Computed values

At the DFT (PBE) level, a free-standing 2D crystal of Hf1 Nb1 S4 (remark: doubtful: the cell and its end members may not have kept one structure) shows a mixing energy relative to isostructural HfS2 and NbS2 sheets of 51.48 meV/atom. At the DFT (PBE) level, a free-standing 2D crystal of Hf1 Nb3 S8 (remark: doubtful: the cell and its end members may not have kept one structure) shows a mixing energy relative to isostructural HfS2 and NbS2 sheets of 34.15 meV/atom.